Calculated properties

ωB97M-V//ωB97X-D3(BJ) gives the GeH3 + CF3 dissociation channel of the isolated GeH3(CF3) molecule (remark: not checked against measurements) a BDE at 0 K of 3.31 eV.
B2GP-PLYP-D3(BJ)//ωB97X-D3(BJ) predicts that the gas-phase dissociation Mo(NtBu)(NH2)2 → Mo(NH2)2 + NtBu (remark: not checked against measurements; a ground state's spin is unsure) has a BDE at 0 K of 4.99 eV.